Calculated properties

reaction Ru(cod)(CO)3(g) + 19 H2O(g) → Ru(s) + 11 CO2(g) + 25 H2(g), cod: 1,5-cyclooctadiene | rev-vdW-DF2 (remark: this method missed its lab check, putting depositions too far uphill) | ΔE_rxn (electronic): 7.94 eV | Gibbs free energy of reaction at 200 °C and 1 bar partial pressure of each gas: -4.78 eV | Gibbs free energy of reaction at 300 °C and 1 bar partial pressure of each gas: -6.50 eV | Gibbs free energy of reaction at 400 °C and 1 bar partial pressure of each gas: -8.29 eV
the reaction Mo(PhEt)2(g) + 16 HCOOH(g) → Mo(s) + 32 CO(g) + 26 H2(g), PhEt: ethylbenzene | r²SCAN+rVV10//rev-vdW-DF2 (remark: this method missed its lab check, putting depositions too far uphill) | ΔE_rxn (electronic): 43.72 eV | Gibbs free energy of reaction at 200 °C and 1 bar partial pressure of each gas: 9.58 eV | Gibbs free energy of reaction at 300 °C and 1 bar partial pressure of each gas: 3.88 eV | Gibbs free energy of reaction at 400 °C and 1 bar partial pressure of each gas: -1.85 eV